When Pb3CdTe4 [#12] is calculated with DFT-r2SCAN, the formation energy is -0.47 eV atom⁻¹.
We ran BEEF-vdW on CdSnBr6 [R-3] and found that its formation energy is -0.84 eV atom⁻¹.
When Mg4P6N12S [#217] is calculated with MACE-MPA-0 (machine-learned potential), the formation energy is -0.92 eV atom⁻¹.
We ran DFT-PBEsol on Pd2InAl [Fm-3m] and found that its formation energy is -0.65 eV atom⁻¹.
When Na2YScS4 [#164] is calculated with MS-PBEl, the formation energy is -1.85 eV atom⁻¹.
We ran vdW-DF-cx on LaRhGe [I41md] (remark: doubtful: it includes the strain energy of another functional's geometry) and found that its formation energy is -0.84 eV atom⁻¹.
When Ta3Nb5Pt2 [#38] is calculated with DFT-r2SCAN, the formation energy is -0.24 eV atom⁻¹.
When MgCdHg2SeTe3 [#8] is calculated with DFT-PBEsol, the formation energy is -0.39 eV atom⁻¹.